Simulation summary

formula	symmetry	theory	remark	formation energy [eV per atom]
monoclinic Rb₃NaAu₂Bi₂	Pm	HSE06	-	-0.43
CdZrF6	R-3	HSE06	doubtful: it includes the strain energy of another functional's geometry	-3.36